{"compound": "HfTi2N3", "space_group": "C2/m", "system": "(001) plane strained biaxially by +3%, remaining dimensions unchanged", "method": "DFT (PBEsol)", "mean nearest-neighbour (NN) spacing [Å]": 2.147, "minimum first-shell distance around Ti [Å]": 2.080, "distance from Ti to its farthest first-shell neighbor [Å]": 2.341}